{"formula": "SiO2(101) (α-cristobalite, single SiOH: 4.9 nm⁻²)", "case": "O atom (in C4H13HfN2O; bonded to H and Hf; accepting an H bond from O) of the adsorbed product of the step O-Hf(C5H5)(NMe2)2* + H2O → O-Hf(NMe2)2(OH)* + CpH (earlier: HfCp(NMe2)3 binds at O-H and loses NMe2 as HNMe2), surface concentration Γ = 0.61 nm⁻²", "xc": "r²SCAN ΔSCF on r²SCAN+rVV10 geometries", "remark": "its lab check passed, but had no case like this; the product may have lower forms", "O 1s binding energy (referenced to the vacuum level of the adsorbate-free surface, calibrated to one measured line) [eV]": 537.49, "O 1s chemical shift referenced to the substrate's own O 1s line [eV]": -0.48, "O 1s initial-state shift vs. the substrate line [eV]": -0.36, "O 1s final-state shift vs. the substrate line [eV]": -0.12}